Computed values

At the r2SCAN meta-GGA level, SrPdP [I41md] (-0.5% uniaxial strain along [100]) (remark: without LO-TO splitting) shows a top zone-centre optical mode of 306 1/cm.
At the LDA (VWN) level, Nb4Pd [C2/m] shows a density of states within about 0.2 eV of the Fermi energy of 0.898 states/eV per atom.
At the r2SCAN-L level, Sc2Ni5RhB4 [Cmmm, orthorhombic] (remark: doubtful: the cell and its end members may not have kept one structure) shows a formation energy referenced to the P6/mmm phases of ScRh3B2 and ScNi3B2 of -2.238 meV/atom.
According to optPBE-vdW, Pt2SnPdSe8 [P-1, triclinic] has a V/N of 23.3 Å^3/atom.
According to HSE06+BSE, SrOBr [C2/m, monoclinic] has a binding energy of the lowest zero-momentum exciton of 2.986 eV.
At the SevenNet-0 (machine-learned potential) level, Co3CuAl4 [P4/mmm, tetragonal] shows a lowest zone-center optical phonon frequency (negative if imaginary) of 86.17 1/cm.
According to HSE06 hybrid DFT, ordered WSi0.5Ge0.5 [P2/m, monoclinic] (on the lattice of Ti2SiGe) has a theoretical E_gap of 0.00 eV.
At the DFT-LDA level, TaRuRh2 [P4/mmm, tetragonal] shows a density of states within about 0.2 eV of the Fermi energy of 0.785 states/eV per atom and an average vF of 4.759 10⁵ m/s.